Simulation summary

The (100) surface of HfTiGe2Si2 (C2) (8.8 Å film) was studied in RPBE, where its average DOS within approximately ±0.2 eV of the Fermi level equals 0.484 states/eV per atom.